First-principles data

Crystal, Symmetry, Method, Elastic constant C33 [GPa], Elastic constant C44 [GPa], Poisson's ratio (Hill average), Longitudinal speed of sound in a polycrystal [km/s], Transverse speed of sound in a polycrystal [km/s], Elastic Debye temperature [K]
tetragonal WMo2Al, P42/mmc, PBEsol, 498.9, 113.9, 0.268, 6.224, 3.507, 471.1
SrGaSb, P3m1, PBEsol, 47.05, 31.67, 0.286, 3.526, 1.929, 209.9